First-principles data

amorphous indium gallium zinc oxide with an atomic ratio of In:Ga:Zn = 1:4:1, H atom (neighbours Zn at 1.64 Å (which has 4 O), Zn at 1.78 Å (4 O); nearest O at 2.44 and 2.48 Å) at an O vacancy holding one H (charge -1; as H on metal; the missing O was bonded to 3 Ga and 1 Zn; nearest metals Ga at 1.5 Å, Ga at 1.8 Å, Zn at 2.2 Å, Ga at 2.4 Å and Zn at 3.4 Å) by LAK on r²SCAN geometries (remark: such values missed their lab check, which had only other elements; a learned potential made the glass; it may ionize in a larger cell; metals trap two of the electrons, and in HSE06 such forms are almost never as stable as charge +1) -> ²H quadrupole coupling constant C_Q 0.048 MHz, electric field gradient asymmetry parameter 0.69
amorphous indium gallium zinc oxide with an atomic ratio of In:Ga:Zn = 1:1:4, H atom (of a hydroxyl; nearest O at 0.965 and 2.67 Å; its O has Zn at 2.05 Å (which has 4 O), Zn at 2.12 Å (5 O), Zn at 2.13 Å (5 O)) at interstitial H (charge -1; as a hydroxyl; nearest metals Zn at 2.5 Å, Zn at 2.5 Å, In at 2.7 Å, Zn at 2.7 Å and Zn at 2.8 Å) by HSE06 on r²SCAN geometries (remark: such values missed their lab check, which had only other elements; a learned potential made the glass; metals trap two of the electrons, and in HSE06 such forms are almost never as stable as charge +1; includes a lasting rearrangement of the glass) -> ²H quadrupole coupling constant C_Q 0.308 MHz, electric field gradient asymmetry parameter 0.02
amorphous indium gallium zinc oxide with an atomic ratio of In:Ga:Zn = 3:2:1, H atom (of a hydroxyl; nearest O at 1.054 and 1.40 Å; its O has Ga at 1.86 Å (which has 5 O), Ga at 2.02 Å (5 O)) at an O vacancy with two H 2.1 and 4.1 Å away (charge +2; as one H on metal and a hydroxyl; the missing O was bonded to 1 In and 2 Ga; the metals nearest to the vacant site are Ga at 2.4 Å, In at 2.5 Å, Ga at 2.6 Å, In at 3.2 Å and In at 3.3 Å) by LAK on r²SCAN geometries (remark: such values missed their lab check, which had only other elements; a learned potential made the glass) -> ²H quadrupole coupling constant C_Q 0.092 MHz, electric field gradient asymmetry parameter 0.14
amorphous gallium zinc oxide with an atomic Ga:Zn ratio of 1:2, H atom (neighbours Zn at 1.64 Å (which has 4 O), Zn at 1.66 Å (3 O); nearest O at 2.58 and 2.62 Å) at interstitial H (charge -1; as H on metal; nearest metals Zn at 1.6 Å, Zn at 1.7 Å, Zn at 2.3 Å, Zn at 2.5 Å and Ga at 2.9 Å) by HSE06 on r²SCAN geometries (remark: such values missed their lab check, which had only other elements; a learned potential made the glass; usually not the lowest form at this charge) -> ²H quadrupole coupling constant C_Q 0.075 MHz, electric field gradient asymmetry parameter 0.34
amorphous indium gallium zinc oxide with an atomic ratio of In:Ga:Zn = 2:3:1, H atom (neighbours Ga at 1.61 Å (which has 3 O), In at 2.32 Å (5 O); nearest O at 2.54 and 2.80 Å) at an O vacancy holding two H (charge 0; as two H on metals; the missing O was bonded to 1 In and 2 Ga; nearest metals Ga at 1.8 Å, In at 2.2 Å, Ga at 2.4 Å, Ga at 3.4 Å and Ga at 3.8 Å) by LAK on r²SCAN geometries (remark: such values missed their lab check, which had only other elements; a learned potential made the glass) -> ²H quadrupole coupling constant C_Q 0.073 MHz, electric field gradient asymmetry parameter 0.27
amorphous In-Ga oxide (In:Ga = 2:1), H atom (neighbours Ga at 1.53 Å (which has 3 O), In at 2.31 Å (6 O); nearest O at 2.46 and 2.47 Å) at an O vacancy with one H 4.1 Å away (charge -1; as H on metal; the missing O was bonded to 1 In and 2 Ga; the metals nearest to the vacant site are In at 1.6 Å, In at 1.6 Å, In at 2.9 Å, In at 3.2 Å and Ga at 3.5 Å) by r2SCAN (remark: such values missed their lab check, which had only other elements; a learned potential made the glass; metals trap two of the electrons, and in HSE06 such forms are almost never as stable as charge +1) -> ²H quadrupole coupling constant C_Q 0.087 MHz, electric field gradient asymmetry parameter 0.20
amorphous indium gallium oxide with an atomic In:Ga ratio of 1:2, H atom (of a hydroxyl; nearest O at 0.998 and 1.56 Å; its O has In at 2.14 Å (which has 5 O), In at 2.30 Å (5 O), Ga at 2.34 Å (6 O)) at interstitial H (charge -1; as a hydroxyl; nearest metals In at 2.5 Å, In at 2.5 Å, In at 2.5 Å, Ga at 2.9 Å and Ga at 3.1 Å) by LAK on r²SCAN geometries (remark: such values missed their lab check, which had only other elements; a learned potential made the glass; metals trap two of the electrons, and in HSE06 such forms are almost never as stable as charge +1; includes a lasting rearrangement of the glass) -> ²H quadrupole coupling constant C_Q 0.183 MHz, electric field gradient asymmetry parameter 0.12
amorphous indium zinc oxide with an atomic In:Zn ratio of 2:1, H atom (of a hydroxyl; nearest O at 0.972 and 2.06 Å; its O has In at 2.17 Å (which has 6 O), In at 2.20 Å (6 O)) at interstitial H (charge -1; as a hydroxyl; nearest metals In at 2.4 Å, In at 2.6 Å, Zn at 2.7 Å, Zn at 2.7 Å and In at 2.8 Å) by r2SCAN (remark: such values missed their lab check, which had only other elements; a learned potential made the glass; it may ionize in a larger cell; metals trap two of the electrons, and in HSE06 such forms are almost never as stable as charge +1) -> ²H quadrupole coupling constant C_Q 0.279 MHz, electric field gradient asymmetry parameter 0.04